Computed values

compound & symmetry & functional & remark & result \\
\hline
CaZnAsF & P4/nmm & PET-MAD-S 1.6 (machine-learned potential) & - & volume 17 Å³ per atom \\
Y₃Pd₂Ga & P4/mmm & PBEsol & - & volume 21 Å³ per atom \\
Cd₅PbSe₄Te₂ & P3m1 & r2SCAN+rVV10 & - & energy of formation -0.6 eV per atom \\
Sr2AuO2Cl & R-3m & LAK & doubtful: it includes the strain energy of another functional's geometry & energy of formation -2.4 eV per atom \\